Task: estimate the HSE06 on r²SCAN geometries result for an O atom (bonded to 1 In and 2 Ga; 3.36 Å from the defect) at interstitial H (charge -1; as H on metal; nearest metals Ga at 1.7 Å, Ga at 2.0 Å, Zn at 2.9 Å, Ga at 2.9 Å and Ga at 3.4 Å) in amorphous InGaZnO4 of low density (5.53 g/cm³) (remark: such values missed their lab check; a learned potential made the glass; usually not the lowest form at this charge; includes a lasting rearrangement of the glass).
Answer: ¹⁷O quadrupole coupling constant (C_Q) 4.80 MHz